Calculations on one N2 molecule in amorphous HfAl2O5 (at one cell's lowest site, centred 2.12 Å from the nearest atom of the undisturbed glass, closest contact N to O 2.40 Å, at rest) with r2SCAN+rVV10 (remark: a learned potential made the glass; for the intact gas, which may also react with the glass) yield a q_Bader(molecule) of -0.10 e, an intramolecular bond distance of 1.113 angstrom, a largest shift in position of a host atom of 0.50 angstrom and a glass strain energy of 0.45 eV. With r2SCAN+rVV10, we obtain for one NH3 molecule in amorphous GeO₂ network (most stable site in a single supercell, center 2.35 Å from the nearest unperturbed host atom, shortest guest–host distance d(N–Ge) = 2.09 Å, static) (remark: a learned potential made the glass) a q_Bader(molecule) of 0.18 e, a maximum intramolecular bond length d_max of 1.025 angstrom, a largest shift in position of a host atom of 0.37 angstrom and a glass strain energy of 0.91 eV. With r2SCAN+rVV10, we obtain for one NO molecule in amorphous SiO₂ with one OH group per six Si atoms (Si₃₆O₇₅H₆ model) (at one cell's bottleneck, in a ring of 7 Si and 7 O atoms, centred 2.02 Å from the nearest atom of the undisturbed glass, closest contact O to H 2.38 Å, at the transition state) (remark: the glass is a bond-switching model; the search can miss sites where the gas takes an electron or reacts; the top is approximate, as no saddle converged) a q_Bader(molecule) of -0.03 e, a ratio of the molecule's spin magnetic moment to its gas-phase value of 0.96, an intramolecular bond distance of 1.163 angstrom, a largest shift in position of a host atom of 0.90 angstrom and a glass strain energy of 0.40 eV. Calculations on one N2 molecule in amorphous LaAlO₃ network (single-cell bottleneck, center-to-nearest-atom distance 1.44 Å in the pristine glass, closest approach 2.56 Å between N and O, evaluated at the transition state) with r2SCAN+rVV10 (remark: a learned potential made the glass; bonds of the glass change; what the saddle joins is unconfirmed; the barrier is only a lower bound for its path; a lower path may be missing; the top is approximate, as no saddle converged) yield a q_Bader(molecule) of -0.16 e, an intramolecular bond distance of 1.121 angstrom, a largest shift in position of a host atom of 1.74 angstrom, a glass strain energy of 2.31 eV and a strain energy remaining after removal of the gas of 0.80 eV. With r2SCAN+rVV10, we obtain for one N2 molecule in amorphous Zr2Al2O7 (at one cell's bottleneck, in a ring of 1 Al, 3 Zr and 4 O atoms, centred 1.84 Å from the nearest atom of the undisturbed glass, closest contact N to O 2.18 Å, at the transition state) (remark: a learned potential made the glass; bonds of the glass change; for the intact gas, which may also react with the glass; the gas is partly an ion, which semilocal DFT favours; the barrier is only a lower bound for its path; a lower path may be missing) a q_Bader(molecule) of -0.30 e, an intramolecular bond distance of 1.131 angstrom, a largest shift in position of a host atom of 0.76 angstrom, a glass strain energy of 1.60 eV and a strain energy remaining after removal of the gas of 0.16 eV. With r2SCAN+rVV10, we obtain for one triplet O2 molecule in amorphous Ta₂O₅ network (at one cell's bottleneck, in a ring of 6 Ta and 6 O atoms, centred 1.67 Å from the nearest atom of the undisturbed glass, closest contact O to O 2.32 Å, at the transition state) (remark: a learned potential made the glass; bonds of the glass change; the search can miss sites where the gas takes an electron or reacts) a q_Bader(molecule) of -0.16 e, a ratio of the molecule's spin magnetic moment to its gas-phase value of 0.89, an intramolecular bond distance of 1.246 angstrom, a largest shift in position of a host atom of 1.08 angstrom and a glass strain energy of 1.18 eV.